Computed values

Formula & Symmetry & System & Method & Remark & Result \\
\hline
RhPoAt & C2/m & ultrathin sheet, 1 ML & r2SCAN+D3(BJ) & - & electron affinity 3.89 eV \\
Ba₄Sb₃ (barium antimonide) & I-43d & neutral antimony self-interstitial, Ba-rich environment, 28 atoms per supercell & optB88-vdW & doubtful: it includes the strain energy of another functional's geometry & formation energy E_f 2.70 eV \\
diamond-cubic Ge & Fd-3m & Ag substituting for Ge, 1 in 32 & HSE & doubtful: a missing or small moment may come from starting with too little spin, or none & theoretical energy separation between the highest filled and lowest empty states 0.000 eV \\
orthorhombic PtSi & Pnma & bismuth at the platinum position, site fraction 1/16 & r²SCAN & - & lattice constant a 5.844 Å; lattice parameter b 3.655 Å; length of lattice vector c 5.932 Å; average distance from the impurity site to the 10 nearest atoms 2.947 Å; per-atom volume change ΔV/V0 5.095 % \\
Al₅Si (aluminum silicide) & P-62m & - & DFT-LDA & - & average volume per atom 15.6 A^3/atom \\
ordered Cd₀.₆Hg₀.₄Se₀.₄Te₀.₆ & Cm & - & HSE & - & average volume per atom 32.8 A^3/atom \\
La₂IrPt₃Ga₄ intermetallic & C222 & lead at the gallium position (site 2 of 3), site fraction 1/12 & r²SCAN & - & substitution energy E_sub 1.17 eV \\
RbAgCdSe₂ (rubidium silver cadmium selenide) & I-4m2 & - & r²SCAN & - & average volume per atom 27.7 A^3/atom \\
NbWS3Te & Pmm2 & Ga substituting for W (10-fold site), 1 in 4 & optPBE-vdW & - & electronic DOS in a window of about ±0.4 eV centered on the Fermi energy 0.344 states/eV per atom \\
Hf2VS6 & R-3 & - & HISS & doubtful: the run may have ended in a false, metastable or unconverged electronic or spin state & net magnetization 0.14 μB/atom \\
Li2TlAsI6 & - & (11-20) film, about 11 Å thick (on the ordered crystal's own axes) & GGA-PBEsol & - & lattice constant a 8.984 Å; lattice parameter b 11.52 Å; nearest-neighbor distance averaged over all atoms 2.840 Å; distance between the outermost atomic planes 10.04 Å \\
La₂Ni₂Ag intermetallic & P4/mbm & (101) facet, film 8.5 angstroms in thickness & HSE & doubtful: it includes the strain energy of another functional's geometry & surface energy σ 1.02 J m-2 \\
ordered ZnS₀.₅Se₀.₅ & P1 & neutral antisite zinc on the selenium sublattice (site 2 of 3), 36-atom cell, chemical potentials of the pure elements & r2SCAN+D4 & doubtful: it includes the strain energy of another functional's geometry & formation energy E_f 4.85 eV \\
YScCu intermetallic & P4/nmm & (100) facet, film 11.1 angstroms in thickness & r2SCAN+SOC & - & vacuum work function 2.88 eV \\
Cd4HgSSe4 & Imm2 & - & GGA-PBEsol & - & formation energy from the elements -0.50 eV/atom \\
Ru₄NiAl₂Ge₃ (ruthenium nickel aluminum germanide) & Cm & - & PET-OMat-S (machine-learned potential) & - & shear sound speed (polycrystalline) 2.778 km s⁻¹; elastic Debye temperature θD 389.8 K \\
V2FeNiSn2 & I-42d & neutral Ni vacancy, 24-atom cell, from the pure elements & DFT-LDA & doubtful: it includes the strain energy of another functional's geometry & formation energy E_f 2.03 eV \\
K3Na3Bi2 & P3m1 & (11-20) surface, 11.3 Å film & HSE & - & theoretical energy gap 0.54 eV \\
CsHBr2 & I4/mcm & - & r²SCAN & - & average volume per atom 35.0 A^3/atom \\
BaAl₄SeS₆ & P1 & pair arrangement: intermediate & GGA-PBEsol & doubtful: the reference from which the result counts may be unsound & pairwise interaction energy ΔE_int (positive = repulsive) -0.017 eV \\
V₃B₂ (vanadium boride) & Cmcm & - & MACE-MPA-0 (machine-learned potential) & doubtful: it relaxed to a cell whose proportions differ from the given one's by over 8% & elastic Debye temperature θD 630.4 K \\
NbMnFeAl & F-43m & (110) surface, 8.3 Å film & TASK & - & theoretical energy gap 0.00 eV \\
MgZn4Se5 & I-4 & (100) surface, 13.5 Å film & HSEsol & - & E_vac − E_VBM 6.36 eV \\
Y₂C (yttrium carbide) & - & (11-20)-oriented film, thickness ≈ 7 Å, Sc substituted for the outermost Y & r2SCAN+SOC & - & electronic DOS in a window of about ±0.2 eV centered on the Fermi energy 0.960 states/eV per atom \\
In₅AlAs₆ (indium aluminum arsenide) & R3 & neutral arsenic vacancy (site 3 of 4), 48-atom cell, chemical potentials of the pure elements & r²SCAN & doubtful & formation energy E_f 2.70 eV \\
Ti₆Bi₂P (titanium bismuth phosphide) & P-62m & - & AM05 & doubtful: it includes the strain energy of another functional's geometry & formation energy from the elements -0.54 eV/atom \\
TiHg intermetallic & - & (101)-oriented film, thickness ≈ 14 Å, Cd substituted for the outermost Hg & r²SCAN & doubtful & vacuum work function 4.43 eV \\
Al2O3 & Pbcn & Ce substituting for Al, 1 in 16 & GGA-PBEsol & - & lattice constant a 7.146 Å; lattice parameter b 4.894 Å; length of lattice vector c 5.039 Å; average distance from the impurity site to the 6 nearest atoms 2.286 Å; per-atom volume change ΔV/V0 5.233 % \\
Ir₂Al₈Ge (iridium aluminum germanide) & C2/m & - & HSE & doubtful: it includes the strain energy of another functional's geometry & formation energy from the elements -0.56 eV/atom \\
Th₂NBiO(100) slab & I-4m2 & film 8.1 angstroms in thickness & GGA-PBEsol & - & surface energy σ 1.32 J m-2 \\
PdSO₄ & C2/c & hydrogen at the oxygen position (site 2 of 2), site fraction 1/32 & r²SCAN & - & M_tot per cell 1 μB; max. atomic spin moment ms 0.632 μB \\
NaReF₆ (sodium rhenium fluoride) & Fm-3m & (110) facet, film 8.9 angstroms in thickness & r²SCAN & - & surface energy σ 0.10 J m-2 \\